First-principles data

[PBEsol] hexagonal LaCaNi4In2 [P-6m2]: lowest optical-branch frequency at the BZ center (negative for an imaginary mode) = 49.44 cm⁻¹, ab-plane electron-phonon resistivity at 300 K = 16.45 μΩ cm, c-axis ρe-ph at 300 K = 41.55 μΩ cm, λ = 0.353, average distance an electron travels between collisions at 300 K = 5.974 nm
[GW (G0W0@PBEsol)] trigonal GeBi4Te7 [P-3m1], -0.8% uniaxial deformation along [11-20]: calculated minimum direct band gap = 0.808 eV [expt.: unstrained GeBi4Te7 (P-3m1): band gap 0.21 eV (electrical resistivity)]
[r2SCAN] tetragonal KLiZnS2 [I-4m2]: lattice parameter a = 3.937 Å, cell parameter along the c axis = 13.21 Å, ρ = 2.847 g/cm^3, mean NN distance = 2.587 Å
[r²SCAN+D4] rhombohedral SrCdS2O8 [R-3]: electron effective mass m* = 0.59 m_0
[AM05] rhombohedral AuSn2Sb [R-3m]: density of states N(E) averaged over approximately EF ± 0.2 eV = 0.473 states/eV per atom, mean magnitude of the group velocity on the Fermi surface = 9.289 10⁵ m/s
[PET-OMat-S+D3(BJ) (machine-learned potential)] orthorhombic IBr [Cmcm], constrained to the ICl lattice (remark: doubtful: it relaxed to a cell whose proportions differ from the given one's by over 8%; without LO-TO splitting): highest optical phonon frequency at Γ = 192 cm⁻¹
[r2SCAN] BeMg3Se4 [I-42m]: lowest optical-branch frequency at the BZ center (negative for an imaginary mode) = 91.30 cm⁻¹, average electronic part of the relative permittivity = 4.587, directionally averaged long-wavelength refractive index = 2.142, birefringence Δn (ne − no) = -0.005
[r²SCAN+rVV10] tetragonal Ti2GeAsTe2 [P-4m2]: density of states N(E) averaged over approximately EF ± 0.4 eV = 0.381 states/eV per atom
[PBEsol] In5P3AsSb [R3m]: V/N = 27.7 Å^3/atom
[PBEsol] hexagonal Ti6RuTe2 [P-62m]: density of states N(E) averaged over approximately EF ± 0.2 eV = 1.005 states/eV per atom, VRH shear modulus G = 60.32 GPa, E_Hill = 157.6 GPa, elastic constant C11 = 213.3 GPa, elastic constant C12 = 115.5 GPa, elastic constant C13 = 91.82 GPa
[PBEsol] triclinic Zn2SnSiAs3P [P1]: V/N = 22.4 Å^3/atom
[PET-MAD-S 1.6 (machine-learned potential)] monoclinic Mg2Sn2P3As [C2]: lowest optical-branch frequency at the BZ center (negative for an imaginary mode) = 81.73 cm⁻¹